Calculations on ZnInGaSe4 (I-4) with PBEsol+D3 yield a theoretical energy band gap of 0.95 eV. Calculations on orthorhombic TlHBr (Immm) with PBEsol yield a theoretical energy band gap of 2.56 eV. With HISS, we obtain for rhombohedral lanthanum scandium indium nitride (La2Sc2InN5) (R3m) (in the unit cell of Y2Sc2InN5) a theoretical energy band gap of 1.36 eV. Calculations on ZrGeO4 (I41/a) (+1.5% biaxial strain in the (001) plane, other dimensions held) with LDA yield a theoretical energy band gap of 3.75 eV. Calculations on InGa4Sb5 (I-4m2) with HSE06 yield a theoretical energy band gap of 0.53 eV. With HISS, we obtain for hexagonal Ta-Ru compound TaRu3 (P63/mmc) a theoretical energy band gap of 0.00 eV. With DD-r2SCANH, we obtain for 3R-WS2 (R3m) (at 3 GPa) a theoretical energy band gap of 1.29 eV. In experiments on WS2 (3R, R3m) at ambient pressure, the optical gap is 2.07 eV. Calculations on cubic scandium indium nitride (Sc3InN4) (Pm-3m) (-2% [111] uniaxial strain) with r2SCAN yield a theoretical energy band gap of 0.78 eV. With SCAN, we obtain for trigonal Al3NPAs (P3m1) a theoretical energy band gap of 0.00 eV. With HSE06, we obtain for tetragonal Ti-Ru-Al compound Ti2Ru3Al (P4/mmm) ((001) biaxial strain, ε = +2.4%) a theoretical energy band gap of 0.00 eV. With r2SCAN+D3(BJ), we obtain for tetragonal LaYGeMoO8 (I-4) a theoretical energy band gap of 2.82 eV. With evGW@r2SCAN, we obtain for In3AlSbAs3 (Pmm2) (on the lattice of In3AlSbP3) a theoretical energy band gap of 1.23 eV. Calculations on orthorhombic Rh-In-Sn compound RhInSn (Ima2) with r2SCAN yield a theoretical energy band gap of 0.00 eV. Calculations on trigonal Mo-Ta-W compound MoTa2W3 (P-3m1) with HSE06 yield a theoretical energy band gap of 0.00 eV. Calculations on orthorhombic silicon carbide (Pnnm) (at p = 9 GPa) with HLE16 yield a theoretical energy band gap of 1.05 eV. Measurements on SiC (α, P63mc) at ambient pressure find a band gap of 3.03 eV (0 K, indirect). With HSE06, we obtain for tetragonal strontium calcium sulfide (SrCaS2) (P4/mmm) ((001) biaxial strain, ε = -1.5%) a theoretical energy band gap of 3.33 eV.